First-principles data

ωB97X-D3(BJ) run on gaseous RhH(CH3)Cp(CO) finished: dipole moment = 2.06 D
scalar-relativistic r2SCAN run on an isolated pair of neutral H and Te atoms, lowest electronic state found, positive if the Te end is positive finished: dipole moment (0.6 Å apart) = -0.67 D, dipole moment (0.7 Å apart) = -0.88 D, dipole moment (0.8 Å apart) = -0.96 D, dipole moment (0.9 Å apart) = -0.92 D, dipole moment (1 Å apart) = -0.84 D, dipole moment (1.1 Å apart) = -0.73 D
PBE0-D3(BJ) run on gaseous BEt3 finished: dipole moment = 0.01 D, HOMO energy = -7.89 eV, calculated HOMO-LUMO gap = 7.68 eV, zero-point energy = 523.2 kJ/mol, standard entropy at 298 K = 398 J/(mol K), harmonic wavenumber of the strongest infrared band = 3110 cm-1
scalar-relativistic r2SCAN run on an isolated pair of neutral Sn and Hf atoms, lowest electronic state found, positive if the Hf end is positive finished: dipole moment (0.9 Å apart) = 4.54 D, dipole moment (1 Å apart) = 6.20 D, dipole moment (1.1 Å apart) = 6.22 D, dipole moment (1.2 Å apart) = 5.97 D, dipole moment (1.3 Å apart) = 3.55 D, dipole moment (1.4 Å apart) = 3.36 D